Computed values

At the hybrid DFT (HSE06) level, monoclinic YIn2Cu3O6 (C2/m, no. 12) (remark: doubtful: it includes the strain energy of another functional's geometry) shows an energy of mixing ΔE_mix (reference states: YCuO2 and InCuO2, both in space group R-3m) of 19.74 meV per atom.